Formula	Space group	Case	experiment	Functional	Remark	Result
orthorhombic vanadium hydride VH	Cccm	in the unit cell of TaH	-	DFT-HSE06	-	density of states within about 0.2 eV of the Fermi level 0.247 states/eV per atom; mean Fermi velocity 4.982 10⁵ m/s
hexagonal ordered GaTe0.5S0.5	P6_3mc	+0.8% (0001) biaxial strain	-	HSE06+D3	-	volume 27.1 Å³/atom
trigonal ordered Ge0.4Sn0.6S0.8Se1.2	P3m1	-	-	r2SCAN+D3(BJ)	-	formation energy -0.36 eV/atom
hexagonal Ni-Sn compound NiSn	P6_3/mmc	-	-	MACE-MPA-0 (machine-learned potential)	-	lowest optical phonon at the zone centre (negative if imaginary) 132.3 cm⁻¹
cubic Ca-Ag-Cd compound Ca2AgCd	Fm-3m	-	-	rev-vdW-DF2	-	density of states within about 0.2 eV of the Fermi level 0.814 states/eV per atom; mean Fermi velocity 5.595 10⁵ m/s
rhombohedral strontium indium tin oxide SrIn2SnO6	R3	-	-	SevenNet-l3i5 (machine-learned potential)	-	elastic constant C44 46.16 GPa; Poisson's ratio (Hill average) 0.328; longitudinal speed of sound in a polycrystal 5.554 km/s; transverse speed of sound in a polycrystal 2.807 km/s; elastic Debye temperature 387.1 K
tetragonal Co-Fe compound CoFe8	I4/mmm	-	-	EAM (force field)	-	elastic constant C11 207.0 GPa; elastic constant C12 25.22 GPa; elastic constant C13 110.6 GPa; elastic constant C33 127.9 GPa; elastic constant C44 83.82 GPa
BaTe3	P-421m	-	-	DFT-HSE06	-	calculated smallest direct gap 1.589 eV
trigonal HfCrSi2C4	P3m1	-	-	DFT-HSE06	-	mean electron effective mass 0.30 m_e
LaAuIn5	P4/mmm	-	-	vdW-DF3-opt1	-	density of states within about 0.2 eV of the Fermi level 0.451 states/eV per atom
orthorhombic titanium molybdenum silicide Ti3MoSi2	Cmmm	-	-	AM05	-	density of states within about 0.2 eV of the Fermi level 0.844 states/eV per atom
RuRhGaGe	F-43m	on the lattice of RuCoGaGe	-	HSE12s	-	density of states within about 0.2 eV of the Fermi level 0.136 states/eV per atom
pseudowollastonite-type SrSiO3	-	-	-	DFT-HSE06	without LO-TO splitting	highest zone-center phonon frequency 1156 cm-1
trigonal Zr6C2B	P-31m	-	-	r2SCAN+SOC	-	volume 17.9 Å³/atom
CaCO3	Ama2	-	CaCO3 (phase not stated): formation enthalpy -1207.1 kJ/mol, or -2.5022 eV/atom (298 K, polymorph not named, listed separately from calcite)	DFT (LDA)	-	formation energy -2.54 eV/atom
orthorhombic strontium tin arsenide SrSnAs	Cmcm	-	-	PET-OMat-S (machine-learned potential)	-	bulk modulus 30 GPa
rhombohedral Au6TeSe6	R-3m	-	-	DFT-r2SCAN	-	calculated band gap 0.00 eV
Sc3In2Al2N7	R-3m	+2% biaxial strain in the (0001) plane	-	DFT-PBEsol	-	energy relative to the unstrained cell 12.68 meV/atom; mean in-plane stress, positive in tension 9.146 GPa
Zr2Si2SeS	P4mm	-	-	PET-OMAD-S (machine-learned potential)	-	bulk modulus 118 GPa
tetragonal Lu-Cu-Au compound Lu10CuAu	I4/mmm	-	-	DFT-PBEsol	-	lowest optical phonon at the zone centre (negative if imaginary) 44.81 cm⁻¹
rhombohedral gold silver chloride AuAgCl6	R-3	-	-	DFT-PBEsol	-	elastic constant C33 44.60 GPa; elastic constant C44 13.69 GPa; Poisson's ratio (Hill average) 0.284; longitudinal speed of sound in a polycrystal 2.551 km/s; transverse speed of sound in a polycrystal 1.401 km/s; elastic Debye temperature 161.7 K
tetragonal ordered W0.375Mo0.625	P4/mmm	in the unit cell of W3Cr5	-	MACE-MPA-0 (machine-learned potential)	-	lowest optical phonon at the zone centre (negative if imaginary) 93.83 cm⁻¹
cubic Mg-Ag-Ni-Al compound MgAgNiAl	F-43m	-	-	PET-OMat-S (machine-learned potential)	-	longitudinal speed of sound in a polycrystal 5.024 km/s; transverse speed of sound in a polycrystal 2.546 km/s; elastic Debye temperature 344.4 K
tetragonal ordered CdGe0.5Si0.5N2	I-4	-	-	TASK	-	mean electron effective mass 0.24 m_e
monoclinic palladium nickel silicide PdNiSi2	Cm	-	-	RPA@r2SCAN	-	formation energy -0.22 eV/atom
trigonal ruthenium cobalt lead oxide RuCoPbO6	P312	-	-	HSEsol	doubtful; without LO-TO splitting	highest zone-center phonon frequency 750 cm-1
rock-salt HfC	Fm-3m	+1% (111) biaxial strain	unstrained HfC (B1, Fm-3m): a = 4.648 Å; unstrained HfC (Fm-3m): density 12.2 g/cm³ (ceramic, bulk density)	DFT-r2SCAN	-	lattice constant a 4.664 Å; density 12.47 g/cm³; mean distance to the nearest neighbour 2.332 Å; shortest distance from C to its first shell of neighbours 2.332 Å; longest distance from C to its first shell of neighbours 2.332 Å; strain normal to the (111) plane -0.467 %
tetragonal ordered Zr0.5Ti0.5Ir3	P4/mmm	-	-	PET-MAD-S 1.6 (machine-learned potential)	-	bulk modulus 248 GPa
tetragonal Zr-Cd compound Zr2Cd3	P4/nmm	-	-	DFT-HSE06	-	volume 21.6 Å³/atom
cubic gallium niobium oxide GaNbO4	F-43m	uniaxial strain ∥ [110]: -0.75%	-	DFT-PBEsol	-	mean electronic relative permittivity 2.460; long-wavelength refractive index (mean over directions) 1.568
orthorhombic Se	Cmcm	-	-	BEEF-vdW	-	highest zone-centre vibration of the computed cell 372.7 cm⁻¹
orthorhombic V-W compound VW3	Immm	-	-	DFT-r2SCAN	-	phonon-limited resistivity at 300 K 4.4 μΩ cm